Simulation summary

Calculations on BP on MoSSe (Se-Mo-S from the bottom) in AbA Ba stacking (sites lettered from the bottom, anions in capitals, strained to a common lattice) with rev-vdW-DF2 with spin-orbit coupling (remark: not checked against measurements) yield an E_v(K) vs. top-surface vacuum level of -5.338 eV, a wavefunction weight on layer 1 from the bottom at the valence band edge E_v of 2 %, a wavefunction weight on layer 2 from the bottom at the valence band edge E_v of 98 %, a K-valley conduction band edge E_c relative to the vacuum level on the upper side of -4.414 eV, a proportion of the conduction-band-edge state localised in layer 1 from the bottom of 86 % and a proportion of the conduction-band-edge state localised in layer 2 from the bottom of 14 %.